DFT results

According to r2SCAN shifted to the HSE06 gap, Rb₂Cd₂PoO₆ (C2/m, no. 12) has a calculated absorption onset relative to the band gap of 0.64 eV, a direct absorption onset at α = 10 μm⁻¹ of 3.71 eV, a linear absorption coefficient (direct transitions, 589 nm) of 0.00 per μm and a limiting efficiency of a 0.5-micrometre-thick solar cell based on the direct absorption spectrum of 4.5 %.
At the r2SCAN meta-GGA level, LiGeSe₂ (P1̄, no. 2) shows an electron band mass of 0.40 m_0.
According to r2SCAN meta-GGA, AgGeF₆ (P1̄, no. 2) has a number of 4d electrons per silver atom in filled states of 9.3, a barycentre of the filled part of the Ag 4d band referenced to the valence band edge E_v of -1.95 eV, a number of 4s electrons per germanium atom in filled states of 0.5, a barycentre of the filled part of the Ge 4s band referenced to the valence band edge E_v of -7.83 eV, a number of 4p electrons per germanium atom in filled states of 0.7 and a barycentre of the filled part of the Ge 4p band referenced to the valence band edge E_v of -4.91 eV.
According to r2SCAN shifted to the HSE06 gap, Sr₃Lu₄O₉ (R32, no. 155) has a direct absorption onset at α = 1 μm⁻¹ of 4.81 eV, a calculated absorption onset relative to the band gap of 0.10 eV, a direct absorption onset at α = 10 μm⁻¹ of 5.44 eV, a linear absorption coefficient (direct transitions, 589 nm) of 0.00 per μm and a limiting efficiency of a 0.5-micrometre-thick solar cell based on the direct absorption spectrum of 0.0 %.
According to r2SCAN+rVV10, Tl(H₂)(SH) (Pmc2₁, no. 26) has an electric field gradient V_zz at Tl of 5.75 ×10²¹ V/m², a thallium electric field gradient (EFG) asymmetry parameter of 0.34, an electric field gradient V_zz at S of 15.6 ×10²¹ V/m², a sulfur electric field gradient (EFG) asymmetry parameter of 0.03, an absolute value of the nuclear quadrupole coupling constant of sulfur of 26.2 MHz and a highest S NQR frequency of 13.1 MHz.
According to r2SCAN meta-GGA, LaRh₃BP (Cmcm, no. 63) has an average Bader charge of La of 1.60 e, an average Bader charge of Rh of -0.46 e, an average Bader charge of B of 0.09 e and an average Bader charge of P of -0.32 e.
At the r2SCAN meta-GGA level, SrSc₂O₄ (strontium scandate) (Fd3̄m, no. 227) shows an oxygen electric field gradient (EFG) asymmetry parameter of 0.00, an absolute value of the nuclear quadrupole coupling constant of oxygen of 1.92 MHz and a highest O NQR frequency of 0.575 MHz.
At the r2SCAN+U level, Na2RaFeV2O8 (C2/m) shows a minimum V–O interatomic distance of 1.69 Å, a minimum Fe–O interatomic distance of 2.08 Å, a minimum Na–O interatomic distance of 2.36 Å and a minimum Ra–O interatomic distance of 2.82 Å.
At the r2SCAN meta-GGA level, Ca₃CeNp₂P₆ (C2/m, no. 12) shows a net spin moment of 0.5 μB/atom.
According to r2SCAN meta-GGA, Rb₃AuH₆ (I4/mmm, no. 139) has a number of 4p electrons per rubidium atom in filled states of 6.0, a barycentre of the filled part of the Rb 4p band referenced to the valence band edge E_v of -10.97 eV, a number of 5d electrons per gold atom in filled states of 9.4, a barycentre of the filled part of the Au 5d band referenced to the valence band edge E_v of -4.73 eV, a number of 1s electrons per hydrogen atom in filled states of 1.4 and a barycentre of the filled part of the H 1s band referenced to the valence band edge E_v of -2.58 eV.
According to r2SCAN meta-GGA, Sc₄InSiC₂ (P6̄m2, no. 187) has an average Bader charge of Sc of 1.65 e, an average Bader charge of In of -1.00 e, an average Bader charge of Si of -1.20 e and an average Bader charge of C of -2.21 e.
According to r2SCAN+rVV10, Rb₄AuHCl₂ (P2/m, no. 10) has a calculated direct band gap with SOC of 2.76 eV.
At the r2SCAN meta-GGA level, BaCaCuGe₂Si (Fmmm, no. 69) shows a small-sphere absorption in water over the 400–700 nm range of 11 μm²/μm³ and a small-sphere absorption in water over the 700–1350 nm range of 5.1 μm²/μm³.
At the r2SCAN meta-GGA level, ZnV2S4 (Ima2) shows an electron band mass of 7.20 m_0.
According to r2SCAN meta-GGA, Li₃Pd (Fm3̄m, no. 225) has a ⟨V_Bader⟩(Li) of 3.7 Å³ and a ⟨V_Bader⟩(Pd) of 46.8 Å³.
According to r2SCAN+rVV10, CsBaZnBr5 (C2/c) has a calculated minimum vertical gap between the valence and conduction bands of 4.38 eV.